We ran BSE on r2SCAN on LiPbP3O9 in P-1 and found that its linear dichroism in O K-edge XAS is 3.05 Mb and its E_CBM − E_peak for the first O K-edge XANES peak (BSE) is 0.0 eV. When monoclinic O7 Sc2 Ti2 in C2/m is calculated with BSE on r2SCAN, the linear dichroism in O K-edge XAS is 1.94 Mb and the E_CBM − E_peak for the first O K-edge XANES peak (BSE) is 0.1 eV. We ran BSE on r2SCAN on monoclinic lanthanum oxysulfate (La₂O₂(SO₄)) in C2/c and found that its linear dichroism in O K-edge XAS is 1.86 Mb and its E_CBM − E_peak for the first O K-edge XANES peak (BSE) is 1.1 eV. When monoclinic Cl1 Dy1 O3 Ti1 in C2/m is calculated with BSE on r2SCAN, the linear dichroism in O K-edge XAS is 2.14 Mb and the E_CBM − E_peak for the first O K-edge XANES peak (BSE) is 1.1 eV.